Calculated properties

GW (G₀W₀@r²SCAN) predicts that Al2 Ge1 N4 Zn1 [Pm] (lattice fixed to that of ZnAl2SnN4) has a calculated minimum direct band gap of 2.801 eV. r²SCAN-L gives S1 Tl2 [P-3m1] (lattice fixed to that of Tl2Se) a calculated minimum direct band gap of 0.572 eV. Experimentally, unstrained S1 Tl2 (R-3) has a band gap of 1.0 eV (approximate). DFT (LDA) predicts that Au1 Fr1 Se1 [Cmcm] has a calculated minimum direct band gap of 1.004 eV. DFT-PBEsol gives Ge7 Si3 [Imm2] a calculated minimum direct band gap of 0.312 eV.